r²SCAN gives Pd₆SiGe₂ in P6̄ (remark: doubtful: it includes the strain energy of another functional's geometry) an energy of mixing from Pd2Ge and Pd2Si in the P-62m structure of 4.589 meV/atom.